triclinic H12CuSnN2O6 (P-1), (100) in-plane biaxial strain of +3% / MS2 / highest spin magnetic moment among all atomic sites: 0.684 Bohr magnetons
In3Ga5Sb8 (Pm) / PBE / volume: 32.4 Å^3/atom